DFT results

KMn(CO3)F (P-6c2); r2SCAN+U and HSE06; vibrational frequency with the highest IR intensity 1446 cm^-1; IR intensity of the most intense mode 2653 km/mol; total IR intensity 3714 km/mol; highest polar LO phonon frequency 1542 cm^-1
α-NaFeO2-type SrHfN2 (R-3m); r2SCAN; vibrational frequency with the highest IR intensity 178 cm^-1; IR intensity of the most intense mode 4790 km/mol; total IR intensity 8050 km/mol; highest polar LO phonon frequency 569 cm^-1
BaC2S2O6F6 (C2/c); r2SCAN+rVV10 and r2SCAN; vibrational frequency with the highest IR intensity 1195 cm^-1; IR intensity of the most intense mode 1071 km/mol; total IR intensity 6320 km/mol; highest polar LO phonon frequency 1337 cm^-1
tetragonal BPSe4 (I-4); r2SCAN; vibrational frequency with the highest IR intensity 399 cm^-1; IR intensity of the most intense mode 695 km/mol; total IR intensity 1787 km/mol; highest polar LO phonon frequency 609 cm^-1